DFT results

| Compound | Symmetry | System | Functional | Remark | Result |
|---|---|---|---|---|---|
| rhombohedral Al$_2$GaInP$_4$ | R3m | neutral missing aluminum atom (v$_{\mathrm{Al}}$) (site 2 of 2), 32-atom cell, chemical potentials of the pure elements | r²SCAN | - | formation energy E$_f$ 5.2 eV |
| Mn2FeCo | I4/mmm | (100) surface, 3.4 Å film | MACE-MPA-0 (machine-learned potential) | - | surface energy σ 2.2 J/m² |
| (110) monoclinic In$_3$Ag$_8$ surface | C2/m | slab thickness = 3.7 Å | LDA | - | density of states within about 0.2 eV of the Fermi energy 0.411 states/eV per atom |
| tetragonal Al$_5$Pd$_2$Zr | I4/mmm | - | EAM (force field) | doubtful: it relaxed to a cell whose proportions differ from the given one's by over 8% | incompressibility 94 GPa |
| hexagonal Ti$_3$SiN$_2$ | P6$_3$/mmc | - | HISS | - | density of states within about 0.4 eV of the Fermi energy 0.269 states/eV per atom |
| (010) monoclinic ZnAgNiLa$_2$ surface | P2$_1$/m | slab thickness = 6.7 Å | HSE | - | vacuum work function 3.1 eV |
| Ba4AlIn3Sn4H4 | P3m1 | - | MACE-MPA-0 (machine-learned potential) | - | Hill shear modulus 23.86 GPa; Young's modulus E in the Hill approximation 58.35 GPa; C$_{11}$ 83.84 GPa; C$_{12}$ 27.09 GPa; C$_{13}$ 20.32 GPa; C$_{33}$ 38.21 GPa |
| tetragonal Cu$_4$MgCa$_2$ | I4/mcm | cadmium on the magnesium site (Cd$_{\mathrm{Mg}}$), site fraction 1/4 | r²SCAN | - | density of states within about 0.4 eV of the Fermi energy 0.443 states/eV per atom |
| Ir2Pt2Ni | C2/m | - | GGA-PBEsol | - | heat of formation 0.1 eV/atom |
| (10$\bar{1}$1) trigonal Ir$_2$RuSi$_2$ surface | P$\bar{3}$m1 | slab thickness = 11.4 Å | HSE | - | density of states within about 0.2 eV of the Fermi energy 0.383 states/eV per atom |
| triclinic Ga$_2$MgSe$_2$Te$_2$ | P1 | neutral missing gallium atom (v$_{\mathrm{Ga}}$) (site 1 of 2), periodic cell with 35 atoms | r²SCAN | - | computed width of the largest electronic gap close to E$_F$ 0.732 eV; computed occupied-unoccupied gap 0.732 eV |
| tetragonal La$_3$Si$_2$N$_3$O$_4$ | I$\bar{4}$m2 | - | WC | - | computed width of the largest electronic gap close to E$_F$ 0.931 eV; computed occupied-unoccupied gap 0.931 eV |
| (110) cubic RhKCs$_2$Cl$_6$ surface | Fm$\bar{3}$m | slab thickness = 7.4 Å | SG4 | doubtful: it includes the strain energy of another functional's geometry | surface energy σ 0.2 J/m² |
| trigonal Bi$_2$Pb$_2$S$_3$Po$_2$ | P$\bar{3}$m1 | antimony on the polonium site (Sb$_{\mathrm{Po}}$), site fraction 1/8 | HSE | doubtful: it includes the strain energy of another functional's geometry | substitution energy E$_{sub}$ 1.2 eV |
| rhombohedral ZnCaAsH | R$\bar{3}$m | - | HSE | - | a 4.141 Å; c-axis lattice parameter 29.17 Å; ρ 4.171 g/cc; ⟨d$_{NN}$⟩ 2.176 Å; smallest interatomic separation 1.735 Å |
| CsH2N | P21/m | (110) surface, 9.6 Å film | SCAN | doubtful: it includes the strain energy of another functional's geometry | surface energy σ 0.1 J/m² |